the reaction W(CO)6(g) + 9/2 N2H4(g) → W(s) + 6 HCN(g) + 3/2 N2(g) + 6 H2O(g); rev-vdW-DF2 (remark: this method missed its lab check, putting depositions too far uphill); electronic reaction energy: 1.71 eV; reaction free energy with each gas at 1 bar (200 °C): -4.74 eV; reaction free energy with each gas at 1 bar (300 °C): -5.91 eV; reaction free energy with each gas at 1 bar (400 °C): -7.08 eV
reaction NiCp2(g) + 5 H2(g) → Ni(s) + 5 C2H4(g); rev-vdW-DF2 (remark: this method missed its lab check, putting depositions too far uphill); electronic reaction energy: -1.14 eV; reaction free energy with each gas at 1 bar (200 °C): -0.53 eV; reaction free energy with each gas at 1 bar (300 °C): -0.55 eV; reaction free energy with each gas at 1 bar (400 °C): -0.55 eV
reaction Ir(EtCp)(chd)(g) + 4.633 N2H4(g) → Ir(s) + 139/15 HCN(g) + 17/3 H2(g) + 56/15 CH4(g), chd: 1,3-cyclohexadiene; RPBE//rev-vdW-DF2 (remark: this method missed its lab check, putting depositions too far uphill); electronic reaction energy: 4.46 eV; reaction free energy with each gas at 1 bar (200 °C): -7.01 eV; reaction free energy with each gas at 1 bar (300 °C): -8.93 eV; reaction free energy with each gas at 1 bar (400 °C): -10.87 eV
the reaction Zr(CH3O)(MeCp)2(CH3)(g) + 2 SiH3CH3(g) → ZrSi2(s) + MeCpH(g) + cyclo[C(CH2)CHCHCHCH](g) + 3/2 C2H4(g) + HCHO(g) + 5 H2(g), MeCpH: 1-methylcyclopentadiene; rev-vdW-DF2 (remark: this method missed its lab check, putting depositions too far uphill); electronic reaction energy: 6.07 eV; reaction free energy with each gas at 1 bar (200 °C): 1.44 eV; reaction free energy with each gas at 1 bar (300 °C): 0.62 eV; reaction free energy with each gas at 1 bar (400 °C): -0.19 eV
the reaction TiBr4(g) + 6 SiH2I2(g) → TiSi2(s) + 4 SiBrI3(g) + 6 H2(g); optB88-vdW//rev-vdW-DF2 (remark: this method missed its lab check, putting depositions too far uphill); electronic reaction energy: 0.40 eV; reaction free energy with each gas at 1 bar (200 °C): -0.81 eV; reaction free energy with each gas at 1 bar (300 °C): -1.03 eV; reaction free energy with each gas at 1 bar (400 °C): -1.25 eV